First-principles data

According to r²SCAN+D3(BJ), B$_2$S$_2$O$_9$ (C2) has a V/N of 10.5 Å3/atom.
According to PBEsol+DMFT, CaNiO (P42/mmc) (on the lattice of CaNiN) has a largest long-lived d-shell local moment in the paramagnetic state of 0.000 μB and a maximum equal-time d-shell moment of 0.852 μB.
According to PBEsol+DMFT, CoPt3 (Pmmn) has a largest long-lived d-shell local moment in the paramagnetic state of 1.501 μB, a maximum equal-time d-shell moment of 1.872 μB and a m*/m$_{band}$ of 2.379.
According to r2SCAN, weberite-type La$_3$NbO$_7$ (Pnma) (+1.2% biaxial strain in the (100) plane) (remark: without LO-TO splitting) has a top zone-centre optical mode of 828 1/cm.